First-principles data

## gamma-orthorhombic boron
r2SCAN+rVV10 results
shear modulus: 249 GPa
Young's modulus of elasticity: 547 GPa
measured: B (amorphous): Young's modulus = 440 GPa (in tension); B (β-rhombohedral (R-105), R-3m): shear modulus = 203 GPa (sound velocity)

## rhombohedral Sc<sub>7</sub>PI<sub>12</sub> [R-3]
r2SCAN+rVV10 results
shear modulus: 19 GPa
Young's modulus of elasticity: 46 GPa

## monoclinic ZnAg<sub>2</sub>SiTeS<sub>3</sub> [Cm]
r2SCAN meta-GGA results
shear modulus: 19 GPa
Young's modulus of elasticity: 53 GPa

## KVN2 [Pbca]
r2SCAN meta-GGA results
shear modulus: 37 GPa
Young's modulus of elasticity: 93 GPa

## K2Pt4As2P [I-4m2]
r2SCAN meta-GGA results
shear modulus: 42 GPa
Young's modulus of elasticity: 112 GPa

## hexagonal Re<sub>2</sub>N [P6<sub>3</sub>/mmc]
DFT (PBEsol) results
shear modulus: 205 GPa
Young's modulus of elasticity: 530 GPa

## ScPS4 [P-1]
r2SCAN+rVV10 results
shear modulus: 15 GPa
Young's modulus of elasticity: 37 GPa

## δ-AuSn [P63/mmc]
r2SCAN meta-GGA results
shear modulus: 24 GPa
Young's modulus of elasticity: 65 GPa
measured: Young's modulus = 71 GPa (δ, bulk specimen, resonance)

## rhombohedral Al<sub>31</sub>NbSb<sub>8</sub>As<sub>24</sub> [R3m]
r2SCAN+rVV10 results
shear modulus: 39 GPa
Young's modulus of elasticity: 98 GPa

## tetragonal GaZnZr<sub>4</sub> [I422]
r2SCAN meta-GGA results
shear modulus: 50 GPa
Young's modulus of elasticity: 130 GPa

## monoclinic Pd<sub>7</sub>Fe<sub>5</sub> [C2/m]
r2SCAN meta-GGA results
shear modulus: 55 GPa
Young's modulus of elasticity: 150 GPa

## HfTaCN [P4/mmm]
r2SCAN meta-GGA results
shear modulus: 197 GPa
Young's modulus of elasticity: 486 GPa